DFT results

DFT (r2SCAN) predicts that a two-dimensional (2D) nanosheet of Hg3Ga3Se4Te2 (remark: doubtful) has a work function of 5.1 eV.
optB88-vdW predicts that a sheet of TaSSe (remark: doubtful) has a work function of 6.0 eV.
r2SCAN-L gives a two-dimensional (2D) nanosheet of HfZrTaS6 (ε_biax = +1.2% in plane) a work function of 5.2 eV.
hybrid DFT (HSE06) gives a two-dimensional (2D) nanosheet of HfSn2Te6 (remark: doubtful: this k-mesh is coarse for a metal) a work function of 5.4 eV.
rSCAN gives a two-dimensional (2D) nanosheet of ReMoTe4 a work function of 4.5 eV.
optB86b-vdW gives a two-dimensional (2D) nanosheet of ordered W0.5Mo0.5Te2 a work function of 4.7 eV.
WC+SOC predicts that a two-dimensional (2D) nanosheet of ordered ReSSe0.5Te0.5 (remark: doubtful) has a work function of 4.6 eV.
WC+SOC gives a two-dimensional (2D) nanosheet of ordered NbSSe0.5Te0.5 (remark: doubtful) a work function of 5.7 eV.